First-principles data

Formula, System, Theory, Remark, Mean Born dynamical charge of Gd [e], Mean Born dynamical charge of Zr [e], Mean Born dynamical charge of O [e]
polar orthorhombic (Pca21) ZrO2 with Gd on 12.5% of the cation sites and compensating vacancies on 3.12% of the O sites, "(001) film at +2% biaxial strain, one quasi-random Zr28Gd4O62 cell", r²SCAN+rVV10, a more distorted form of the stress-free polar phase is lower, 4.03, 5.29, -2.65